| compound | symmetry | theory | C44 [GPa] | polycrystalline Poisson's ratio ν (Hill average) | isotropic aggregate VP [km/s] | aggregate shear-wave velocity VS [km/s] | Debye temperature from elastic constants [K] |
|---|---|---|---|---|---|---|---|
| Ca2CuSnN | P4/mmm, tetragonal | MACE-MPA-0 (machine-learned potential) | 34.59 | 0.260 | 4.433 | 2.525 | 305.0 |